First-principles data

We ran GGA-PBE on Sr3Zr2HfO9 [P-3m1] (remark: doubtful) and found that its hole mass (harmonic mean over directions) is 1.281 m_e.
We ran SCAN on Ge₄SSeTe₂ [Pm] (remark: doubtful: the gap is so narrow that the bands may be inverted) and found that its hole mass (harmonic mean over directions) is 0.161 m_e.
We ran GGA-PBEsol on MgZn3O4 [P3m1] (-1% uniaxial strain along [0001]) and found that its hole mass (harmonic mean over directions) is 0.618 m_e, its energy relative to the unstrained cell is 0.515 meV/atom and its uniaxial stress, positive in tension is -1.270 GPa.
When InGaO3 [R3c] (+1.5% biaxial strain in the (0001) plane) is calculated with GGA-PBEsol, the hole mass (harmonic mean over directions) is 1.625 m_e, the energy relative to the unstrained cell is 5.615 meV/atom and the mean in-plane stress, positive in tension is 5.613 GPa.
We ran revPBE on AlB₂N₃ [Amm2] (remark: doubtful) and found that its hole mass (harmonic mean over directions) is 1.095 m_e.
We ran r²SCAN+D3(BJ) on Br₃Cl₃Cs₂Ge₂ [Cm] (under 0.5 GPa pressure) and found that its hole mass (harmonic mean over directions) is 0.075 m_e.
When MoSe₄W [P6̄m2] (+0.8% (0001) biaxial strain) is calculated with PBE+D3(BJ), the hole mass (harmonic mean over directions) is 0.827 m_e, the energy relative to the unstrained cell is 1.664 meV/atom and the mean in-plane stress, positive in tension is 1.762 GPa.
When Cd₄HfO₈Sn [P2/m] (-1% (010) biaxial strain) is calculated with GGA-PBEsol (remark: doubtful), the hole mass (harmonic mean over directions) is 1.936 m_e.
We ran GGA-PBE on alpha-O₃Rh₂ (+1.5% (101̄0) biaxial strain) and found that its hole mass (harmonic mean over directions) is 2.446 m_e, its energy relative to the unstrained cell is 4.575 meV/atom and its mean in-plane stress, positive in tension is 4.450 GPa.
When CaO₆Sn₂Sr [I4̄2m] is calculated with optB88-vdW (remark: doubtful), the hole mass (harmonic mean over directions) is 1.507 m_e.
When ScPb2NbO6 [P4/mmm] is calculated with optB86b-vdW (remark: doubtful), the hole mass (harmonic mean over directions) is 0.467 m_e.
We ran DFT-LDA on Cd₆SSeTe₄ [P3] and found that its hole mass (harmonic mean over directions) is 0.135 m_e.